Compound  System  Functional  Remark  Desorption energy (E<sub>des</sub>) of the etch product [eV]
bare monoclinic ZrO2(-111)  reaction Zr(CF3COO)4* + 4 H* (on O) → Zr vacancy holding 4 H + Zr(CF3COO)4(g) at a top Zr atom (originally bonded to 6 O), 1.33 nm² cell  ωB97M-V//r²SCAN+rVV10  not checked against measurements; a state may be metastable  7.22